Formula, Symmetry, Functional, Bandgap pressure coefficient αP [meV/GPa], Calculated hydrostatic deformation potential of the gap (dE_g/dlnV) [eV], Calculated direct-gap volume deformation potential aV [eV], Bulk modulus [GPa]
triclinic Pd(AsF₆)₂, #2, r²SCAN+rVV10, -52.7, 1.00, 0.99, 19.0